We ran r2SCAN+D3(BJ) on a substitutional Au impurity at the Zn site in wurtzite zinc(II) oxide (P6₃mc) (1 in 18) and found that its net spin magnetisation per cell is 1 μB and its highest spin magnetic moment among all atomic sites is 0.285 μB.
We ran DFT-PBEsol on a neutral In vacancy (site 6 of 7) in In7AlP6As2 (R3m) (48-atom cell) (remark: doubtful: the moment doesn't fit the electron count, so bands are partly filled on this k-mesh) and found that its net spin magnetisation per cell is 0.538 μB and its highest spin magnetic moment among all atomic sites is 0.067 μB.
When a neutral Fe monovacancy in K₂FeGeTe₄ (I-42m) (32-atom cell) is calculated with r2SCAN+rVV10, the net spin magnetisation per cell is 14 μB and the highest spin magnetic moment among all atomic sites is 3.688 μB.
We ran DFT-PBEsol on a neutral N monovacancy (site 2 of 2) in Al₂NP (P3m1) (32-atom cell) (remark: doubtful) and found that its net spin magnetisation per cell is 0.334 μB and its highest spin magnetic moment among all atomic sites is 0.015 μB.
We ran DFT (LDA) on a substitutional Ni impurity at the Al site in calcite-type aluminium orthoborate (1 in 8) and found that its net spin magnetisation per cell is 1 μB and its highest spin magnetic moment among all atomic sites is 0.773 μB.
We ran DFT (LDA) on a substitutional Si impurity at the Sb site (site 1 of 4) in Al₇P₂AsSb₄ (R3m) (1 in 16) (remark: doubtful: the moment doesn't fit the electron count, so bands are partly filled on this k-mesh) and found that its net spin magnetisation per cell is 0.514 μB and its highest spin magnetic moment among all atomic sites is 0.073 μB.
When a neutral Ac monovacancy in NaAcFeH₆ (P3m1) (54-atom cell) is calculated with DFT-r2SCAN, the net spin magnetisation per cell is 3 μB and the highest spin magnetic moment among all atomic sites is 0.880 μB.
We ran DFT-r2SCAN on Re substituting for Si (site 2 of 3) in open-framework Si (Si24) (Cmcm) (1 in 36) and found that its net spin magnetisation per cell is 1 μB and its highest spin magnetic moment among all atomic sites is 0.622 μB.
We ran DFT (LDA) on a substitutional Re impurity at the Si site in CdI2-type silicon(IV) sulfide (1 in 24) (remark: doubtful: the moment doesn't fit the electron count, so bands are partly filled on this k-mesh) and found that its net spin magnetisation per cell is 1.355 μB and its highest spin magnetic moment among all atomic sites is 0.982 μB.
When a substitutional Sb impurity at the Te site in Cs₆OTe₂ (P-3) (1 in 6) is calculated with MVS (remark: doubtful), the net spin magnetisation per cell is 0.985 μB.
We ran SCAN+rVV10 on a substitutional Mo impurity at the Pt site (site 3 of 3) in PtS (platinum monosulfide) (P4₂/m) (1 in 16) and found that its net spin magnetisation per cell is 3.926 μB and its highest spin magnetic moment among all atomic sites is 2.760 μB.
When a substitutional K impurity at the Ti site in titania-II (Pbcn) (1 in 8) is calculated with DFT-PBEsol, the net spin magnetisation per cell is 1 μB and the highest spin magnetic moment among all atomic sites is 0.626 μB.
When Cl substituting for Se in a sheet of TeSe2 (1 in 24) is calculated with DFT-r2SCAN, the net spin magnetisation per cell is 1 μB and the highest spin magnetic moment among all atomic sites is 0.374 μB.
We ran DFT-PBEsol on Au substituting for Zn in orthorhombic ZnGeN2 (Pna21) (1 in 8) (remark: doubtful: the moment doesn't fit the electron count, so bands are partly filled on this k-mesh) and found that its net spin magnetisation per cell is 0.707 μB and its highest spin magnetic moment among all atomic sites is 0.199 μB.
We ran PBEsol+D3(BJ)-ATM on a neutral Pt monovacancy in SrPtO₃ (Cmcm) (30-atom cell) (remark: doubtful: the moment doesn't fit the electron count, so bands are partly filled on this k-mesh) and found that its net spin magnetisation per cell is 3.333 μB and its highest spin magnetic moment among all atomic sites is 0.355 μB.
When Ta substituting for Te in Fr4TeO5 (I4) (1 in 4) is calculated with DFT-HSE06, the net spin magnetisation per cell is 1 μB.
We ran DFT-PBEsol on a substitutional Mn impurity at the Si site in akimotoite (magnesium metasilicate) (1 in 8) and found that its net spin magnetisation per cell is 3 μB and its highest spin magnetic moment among all atomic sites is 2.499 μB.
When a substitutional Pd impurity at the Ni site in ZrNi₃S₃ (R-3) (1 in 12) is calculated with HSEsol (remark: doubtful: the cells may be in different spin or electronic states, so their differences needn't come from the stated change), the net spin magnetisation per cell is 8 μB and the highest spin magnetic moment among all atomic sites is 0.885 μB.
We ran r2SCAN+rVV10 on N substituting for O (2-fold site) in BaFe2B2O7 (R32) (1 in 28) (remark: not the ground state) and found that its net spin magnetisation per cell is 39 μB and its highest spin magnetic moment among all atomic sites is 3.845 μB.
We ran AM05 on a neutral Zr self-interstitial in Zr₂TiGeO₈ (I-4) (24-atom cell) and found that its net spin magnetisation per cell is 0.000 μB.
When a substitutional Sn impurity at the Ta site in β-trilithium tantalate (1 in 4) is calculated with AM05+U, the net spin magnetisation per cell is 0.999 μB and the highest spin magnetic moment among all atomic sites is 0.265 μB.
When As substituting for W in BaWO4 (C2/c) (1 in 4) is calculated with MS0, the net spin magnetisation per cell is 1 μB and the highest spin magnetic moment among all atomic sites is 0.208 μB.
We ran vdW-DF on a substitutional Ru impurity at the vanadium site in tetragonal scheelite bismuth orthovanadate (1 in 4) (remark: doubtful: the moment doesn't fit the electron count, so bands are partly filled on this k-mesh) and found that its net spin magnetisation per cell is 1.66 μB and its highest spin magnetic moment among all atomic sites is 0.981 μB.
When a neutral Cr monovacancy in Ca₂CrTaO₆ (C2/m) (40-atom cell) is calculated with r2SCAN+rVV10 (remark: not the ground state), the net spin magnetisation per cell is 6 μB and the highest spin magnetic moment among all atomic sites is 2.027 μB.